Simulation summary

With GGA-PBEsol, we obtain for Mg6 cluster adsorbed on monolayer MoTe2 (best structure from the search, no reaction with the substrate) (remark: the same calculation in r2SCAN+rVV10 missed its lab check) an energy released per atom when isolated adatoms aggregate into the cluster (positive if exothermic) of 0.46 eV, a detachment energy of one atom to an isolated adatom of 0.43 eV, a formation energy per atom relative to the bulk metal of 0.87 eV, an E_bind per atom, free-atom reference (positive = stable) of 0.84 eV, an E_4 + E_2 − EN (adsorbed clusters, N the total number of atoms) of 0.77 eV and an E_3 + E_3 − EN (adsorbed clusters, N the total number of atoms) of 0.53 eV.
Calculations on Zn_2 on Ru(0001)-(2×2)-O (0.25 ML, hcp sites) (best structure from the search, no reaction with the substrate) with RPBE (remark: the same calculation in r2SCAN+rVV10 missed its lab check) yield an energy released per atom when isolated adatoms aggregate into the cluster (positive if exothermic) of 0.08 eV, a detachment energy of one atom to an isolated adatom of 0.16 eV, a formation energy per atom relative to the bulk metal of 0.00 eV and an E_bind per atom, free-atom reference (positive = stable) of 0.74 eV.
With rev-vdW-DF2, we obtain for a Mg cluster of 3 atoms on the Si(111) surface, each top Si site bearing a single CH3 (best structure from the search, no reaction with the substrate) (remark: the same calculation in r2SCAN+rVV10 missed its lab check) an energy released per atom when isolated adatoms aggregate into the cluster (positive if exothermic) of 0.12 eV, a detachment energy of one atom to an isolated adatom of 0.29 eV, a formation energy per atom relative to the bulk metal of 1.13 eV and an E_bind per atom, free-atom reference (positive = stable) of 0.24 eV.
With rev-vdW-DF2, we obtain for a 5-atom Cu cluster on the bare GaAs(110) surface (best structure from the search, no reaction with the substrate) (remark: the same calculation in r2SCAN+rVV10 missed its lab check; may include a change of the surface itself; an atom lies within the surface; the intact adatom is only metastable) an energy released per atom when isolated adatoms aggregate into the cluster (positive if exothermic) of 0.69 eV.
With r²SCAN+rVV10, we obtain for a 2-atom Re cluster on monolayer h-BN (lowest form found, unreacted with the surface) (remark: this method missed its lab check) an energy released per atom when isolated adatoms aggregate into the cluster (positive if exothermic) of 1.84 eV, a detachment energy of one atom to an isolated adatom of 3.68 eV, a formation energy per atom relative to the bulk metal of 5.90 eV and an E_bind per atom, free-atom reference (positive = stable) of 2.06 eV.
With r²SCAN+rVV10, we obtain for Ti_3 on clean tetragonal W2N(001) (β-Mo2N structure) (best structure from the search, no reaction with the substrate) (remark: this method missed its lab check; the intact adatom is only metastable; rests on an intact structure that is metastable against reacting with the surface; the program warned about an electronic state; the slab's magnetism may be an artefact; the surface is metastable, as it has a lower form) an energy released per atom when isolated adatoms aggregate into the cluster (positive if exothermic) of 0.19 eV and a detachment energy of one atom to an isolated adatom of 0.40 eV.
With r²SCAN+rVV10, we obtain for adsorbed Zn cluster of size n = 4 on Ir(111) (best structure from the search, no reaction with the substrate) (remark: this method missed its lab check; a larger cell may hold a lower, longer shape) an energy released per atom when isolated adatoms aggregate into the cluster (positive if exothermic) of 0.12 eV, a detachment energy of one atom to an isolated adatom of 0.09 eV, a formation energy per atom relative to the bulk metal of -0.51 eV, an E_bind per atom, free-atom reference (positive = stable) of 2.19 eV and an E_2 + E_2 − EN (adsorbed clusters, N the total number of atoms) of 0.40 eV.
Calculations on Re_3 cluster on the clean Ta-terminated θ-TaN(0001) surface (best structure from the search, no reaction with the substrate) with GGA-PBEsol (remark: the same calculation in r2SCAN+rVV10 missed its lab check) yield an energy released per atom when isolated adatoms aggregate into the cluster (positive if exothermic) of 0.08 eV, a detachment energy of one atom to an isolated adatom of 0.31 eV, a formation energy per atom relative to the bulk metal of 1.08 eV and an E_bind per atom, free-atom reference (positive = stable) of 7.71 eV.
Calculations on a 4-atom Ru cluster on α-cristobalite SiO2(101) with 4.9 Cl per nm² (lowest form found, unreacted with the surface) with r²SCAN+rVV10 (remark: this method missed its lab check; may include a change of the surface itself; rests on an intact structure that is metastable against reacting with the surface) yield an energy released per atom when isolated adatoms aggregate into the cluster (positive if exothermic) of 2.10 eV, a detachment energy of one atom to an isolated adatom of 3.48 eV, a formation energy per atom relative to the bulk metal of 3.66 eV, an E_bind per atom, free-atom reference (positive = stable) of 3.01 eV and an E_2 + E_2 − EN (adsorbed clusters, N the total number of atoms) of 4.87 eV.
With r²SCAN+rVV10, we obtain for adsorbed Zn cluster of size n = 6 on Al(111) (best structure from the search, no reaction with the substrate) (remark: this method missed its lab check; a larger cell may hold a lower, longer shape) an energy released per atom when isolated adatoms aggregate into the cluster (positive if exothermic) of 0.42 eV, a detachment energy of one atom to an isolated adatom of 0.57 eV, a formation energy per atom relative to the bulk metal of 0.31 eV, an E_bind per atom, free-atom reference (positive = stable) of 1.38 eV, an E_4 + E_2 − EN (adsorbed clusters, N the total number of atoms) of 0.77 eV and an E_3 + E_3 − EN (adsorbed clusters, N the total number of atoms) of 0.78 eV.
With r²SCAN+rVV10, we obtain for a 3-atom Zn cluster on bare TiC(100) (lowest form found, unreacted with the surface) (remark: this method missed its lab check) an energy released per atom when isolated adatoms aggregate into the cluster (positive if exothermic) of 0.74 eV, a detachment energy of one atom to an isolated adatom of 1.16 eV, a formation energy per atom relative to the bulk metal of 0.52 eV and an E_bind per atom, free-atom reference (positive = stable) of 1.17 eV.
Calculations on a 6-atom Mg cluster on Ag(111) (lowest form found, unreacted with the surface) with r²SCAN+rVV10 (remark: this method missed its lab check) yield an energy released per atom when isolated adatoms aggregate into the cluster (positive if exothermic) of 0.22 eV, a detachment energy of one atom to an isolated adatom of 0.39 eV, a formation energy per atom relative to the bulk metal of 0.06 eV, an E_bind per atom, free-atom reference (positive = stable) of 1.75 eV, an E_4 + E_2 − EN (adsorbed clusters, N the total number of atoms) of 0.67 eV and an E_3 + E_3 − EN (adsorbed clusters, N the total number of atoms) of 0.48 eV.
Calculations on a 6-atom Ru cluster on the bare GaN(10-10) surface (best structure from the search, no reaction with the substrate) with r²SCAN+rVV10 (remark: this method missed its lab check; the intact adatom is only metastable; a larger cell may hold a lower, longer shape; the flat form isn't level) yield an energy released per atom when isolated adatoms aggregate into the cluster (positive if exothermic) of 1.73 eV and a detachment energy of one atom to an isolated adatom of 2.49 eV.
With r²SCAN+rVV10, we obtain for a 5-atom In cluster on the bare InP(110) surface (best structure from the search, no reaction with the substrate) (remark: this method missed its lab check; the flat form isn't level) an energy released per atom when isolated adatoms aggregate into the cluster (positive if exothermic) of 0.35 eV, a detachment energy of one atom to an isolated adatom of 0.56 eV, an E_bind per atom, free-atom reference (positive = stable) of 2.47 eV and an E_3 + E_2 − EN (adsorbed clusters, N the total number of atoms) of 0.78 eV.
With r²SCAN+rVV10, we obtain for a 6-atom Fe cluster on the bare AlN(10-10) surface (best structure from the search, no reaction with the substrate) (remark: this method missed its lab check; a larger cell may hold a lower, longer shape; the flat form isn't level) an energy released per atom when isolated adatoms aggregate into the cluster (positive if exothermic) of 0.81 eV, a detachment energy of one atom to an isolated adatom of 0.76 eV, a formation energy per atom relative to the bulk metal of 1.35 eV, an E_bind per atom, free-atom reference (positive = stable) of 3.54 eV, an E_4 + E_2 − EN (adsorbed clusters, N the total number of atoms) of 1.36 eV and an E_3 + E_3 − EN (adsorbed clusters, N the total number of atoms) of 1.58 eV.
With r²SCAN+rVV10, we obtain for a supported Au_6 cluster on NH2- and NH-covered β-Si3N4(10-10) (4.5 and 4.5 per nm², respectively) (best structure from the search, no reaction with the substrate) (remark: this method missed its lab check; may include a change of the surface itself) an energy released per atom when isolated adatoms aggregate into the cluster (positive if exothermic) of 1.39 eV and a detachment energy of one atom to an isolated adatom of 2.09 eV.
Calculations on adsorbed Pd cluster of size n = 3 on Rh(111) (best structure from the search, no reaction with the substrate) with r²SCAN+rVV10 (remark: this method missed its lab check; the slab's magnetism may be an artefact) yield an energy released per atom when isolated adatoms aggregate into the cluster (positive if exothermic) of 0.27 eV, a detachment energy of one atom to an isolated adatom of 0.51 eV and an E_bind per atom, free-atom reference (positive = stable) of 3.98 eV.
Calculations on a 3-atom Zn cluster on TiN(111) capped by 1 ML F occupying the N sites of the following layer (best structure from the search, no reaction with the substrate) with GGA-PBEsol (remark: the same calculation in r2SCAN+rVV10 missed its lab check; an idealized termination) yield an energy released per atom when isolated adatoms aggregate into the cluster (positive if exothermic) of 0.19 eV, a detachment energy of one atom to an isolated adatom of 0.44 eV, a formation energy per atom relative to the bulk metal of 1.37 eV and an E_bind per atom, free-atom reference (positive = stable) of 0.21 eV.
Calculations on Nb2 cluster on defective freestanding 1L-MoS2, with 1 of every 16 top-face S atoms missing (best structure from the search, no reaction with the substrate) with rev-vdW-DF2 (remark: the same calculation in r2SCAN+rVV10 missed its lab check; each separated part has a vacancy of its own; rests on an intact structure that is metastable against reacting with the surface; the flat form isn't level) yield an energy released per atom when isolated adatoms aggregate into the cluster (positive if exothermic) of -0.30 eV and a detachment energy of one atom to an isolated adatom of -0.60 eV.
Calculations on a 2-atom Ti cluster on monolayer 1T-PtSe2 (lowest form found, including any reaction with the surface) with HSE06+D3(BJ)//r²SCAN+rVV10 (remark: the same calculation in r2SCAN+rVV10 missed its lab check; an atom lies within the surface; it reacts with the surface, and a lower structure may well be missing) yield an energy released per atom when isolated adatoms aggregate into the cluster (positive if exothermic) of 0.06 eV and an E_bind per atom, free-atom reference (positive = stable) of 5.55 eV.
With RPBE, we obtain for a 2-atom Fe cluster on the bare TaC(100) surface (best structure from the search, no reaction with the substrate) (remark: the same calculation in r2SCAN+rVV10 missed its lab check) an energy released per atom when isolated adatoms aggregate into the cluster (positive if exothermic) of 0.46 eV, a detachment energy of one atom to an isolated adatom of 0.92 eV, a formation energy per atom relative to the bulk metal of 1.20 eV and an E_bind per atom, free-atom reference (positive = stable) of 3.07 eV.
Calculations on a 3-atom Mg cluster on 4H-SiC(0001), with one H on each top Si atom (lowest form found, unreacted with the surface) with GGA-PBEsol (remark: the same calculation in r2SCAN+rVV10 missed its lab check) yield an energy released per atom when isolated adatoms aggregate into the cluster (positive if exothermic) of 0.28 eV, a detachment energy of one atom to an isolated adatom of 0.61 eV, a formation energy per atom relative to the bulk metal of 1.38 eV and an E_bind per atom, free-atom reference (positive = stable) of 0.34 eV.
Calculations on a 6-atom indium cluster on oxygen-covered Mo(110) (1/2 monolayer, three-fold hollows, 2×1) (best structure from the search, no reaction with the substrate) with r²SCAN+rVV10 (remark: this method missed its lab check; a larger cell may hold a lower, longer shape) yield an energy released per atom when isolated adatoms aggregate into the cluster (positive if exothermic) of 0.12 eV, a detachment energy of one atom to an isolated adatom of 0.24 eV, an E_bind per atom, free-atom reference (positive = stable) of 2.86 eV, an E_4 + E_2 − EN (adsorbed clusters, N the total number of atoms) of 0.20 eV and an E_3 + E_3 − EN (adsorbed clusters, N the total number of atoms) of 0.06 eV.